At the CCSD(T)//ωB97X-D3(BJ) level, the gas-phase dissociative ionization e⁻ + InH(OEt) → In(OEt)⁺ + H + 2 e⁻ (remark: not checked against measurements) shows a thermochemical onset at 0 K of 9.17 eV.